Computed values

| Formula | System | Functional | Result |
|---|---|---|---|
| Int2 (Si(OSiH3)2(OCH3)-OSiH3 + HF, Si–O cleavage, SiO2 cluster model, aq.) | 3 further explicit waters, etchant at 1 mol/L, associative path; at this point: adduct | B3LYP-D4/C-PCM | r(Si–O_leaving) 1.966 Å; internuclear separation R(Si–F) of the new bond 1.680 Å; angle between the newly formed bond and the leaving-group bond 177 deg |
| transition state 1 of the Si(OSiH3)(OH)2-OSiH3 + H2PO4⁻ reaction in water (Si–O scission, cluster model of SiO2) | 3 further explicit waters, etchant at 1 mol/L, associative path; at this point: Si-O forms | B3LYP-D4/C-PCM | r(Si–O_leaving) 1.675 Å; magnitude of the imaginary frequency ν‡ 98 cm-1; d(Si–O) of the forming bond 2.165 Å; angle of the bond being formed to the leaving-group bond 85 deg |
| intermediate (INT) along the aqueous-phase pathway for Si–O bond breaking by the OH⁻ anion in the Si(OH)2F-OSiH3 cluster model of SiO2 | 1 further explicit water, etchant at 1 mol/L, associative path; at this point: adduct | B3LYP-D4/C-PCM | r(Si–O_leaving) 1.747 Å |
| aqueous species Si(OSiH3)(OH)F–OSiH3 | initial state, bond at the dash not yet attacked | B3LYP-D4/C-PCM | r(Si–O_leaving) 1.603 Å |
| first transition state in the aqueous cleavage of the Si-O bond of Si(OSiH3)3-OH (a cluster model of SiO2) by OH⁻ | 3 further explicit waters, etchant at 1 mol/L, associative path; at this point: Si-O forms and 2 H transfers | B3LYP-D4/C-PCM | r(Si–O_leaving) 1.640 Å; magnitude of the imaginary frequency ν‡ 202 cm-1; d(Si–O) of the forming bond 2.122 Å; angle of the bond being formed to the leaving-group bond 86 deg |
| second intermediate in the aqueous cleavage of the Si-O bond of Si(NHSiH3)2(OH)-OSiH3 (a cluster model of silicon oxynitride) by HF with H3O⁺ | 3 further explicit waters, etchant at 1 mol/L, its parts already together, associative path; at this point: adduct | B3LYP-D4/C-PCM | r(Si–O_leaving) 1.630 Å; internuclear separation R(Si–F) of the new bond 1.632 Å; angle between the newly formed bond and the leaving-group bond 117 deg |
| third intermediate in the aqueous cleavage of the Si-O bond of Si(OSiH3)3-OH (a cluster model of SiO2) by water | 3 further explicit waters, in pure water, associative path; at this point: adduct | B3LYP-D4/C-PCM | r(Si–O_leaving) 2.024 Å |
| transition state 1 of the Si(OH)3-OSi(OH)F2 + OH⁻ reaction in water (Si–O scission, cluster model of SiO2) | 3 further explicit waters, etchant at 1 mol/L, associative path; at this point: Si-O forms and 2 H transfers | B3LYP-D4/C-PCM | r(Si–O_leaving) 1.678 Å; magnitude of the imaginary frequency ν‡ 377 cm-1; d(Si–O) of the forming bond 1.835 Å; angle of the bond being formed to the leaving-group bond 93 deg |